Q: What does r²SCAN0 give for O3 Sr1 Zn2 [No. 71]?
A: The calculated minimum direct energy gap is 4.84 eV, the crystallographic density Dx is 6.09 g/cm^3 and the energy above the convex hull of competing phases is 31 meV atom⁻¹.

Q: What does DFT-HSE06 give for Ga4GeSb2Se [I-42m]?
A: The calculated minimum direct energy gap is 0.71 eV.

Task: estimate the DFT-HSE06 result for Cu1 Ga1 Se4 Si1 [No. 82].
Answer: calculated minimum direct energy gap 2.63 eV and calculated energy gap including spin-orbit interaction 2.53 eV

Q: What does DFT-HSE06 give for wurtzite magnesium selenide [No. 186]?
A: The calculated minimum direct energy gap is 3.60 eV, the crystallographic density Dx is 3.25 g/cm^3 and the energy above the convex hull of competing phases is -698 meV atom⁻¹.
Measurements on MgSe (rock salt, Fm-3m) find a density of 4.2 g/cm³. Measurements on MgSe (zinc blende, F-43m) find a band gap of 4.05 eV (300 K).

Q: What does DFT-HSE06 give for Bi4 S1 Te5 [No. 166]?
A: The calculated minimum direct energy gap is 0.72 eV.

Q: What does HSE06+D3 give for Ag2 S1 Se2 Sn1 [No. 36]?
A: The calculated minimum direct energy gap is 0.98 eV, the crystallographic density Dx is 5.71 g/cm^3 and the energy above the convex hull of competing phases is 49 meV atom⁻¹.

Q: What does DFT-HSE06 give for Ho6 Np1 O12 [No. 148] (remark: 4f levels left out)?
A: The calculated minimum direct energy gap is 3.84 eV and the calculated energy gap including spin-orbit interaction is 3.48 eV.

Task: estimate the DFT-HSE06 result for CaLaGa3S7 [P21].
Answer: calculated minimum direct energy gap 3.32 eV

Q: What does r²SCAN0 give for monoclinic scandium oxide fluoride?
A: The calculated minimum direct energy gap is 7.72 eV and the crystallographic density Dx is 3.92 g/cm^3.

Q: What does DFT-HSE06 give for SiSe2 (silicon(IV) selenide) [No. 14]?
A: The calculated minimum direct energy gap is 3.29 eV.

Q: What does DFT-HSE06 give for Ag2 Cu1 S4 Sb1 [No. 121]?
A: The calculated minimum direct energy gap is 0.68 eV.

Task: estimate the DFT-HSE06 result for Ga2 P4 Sr3 [No. 15].
Answer: calculated minimum direct energy gap 1.85 eV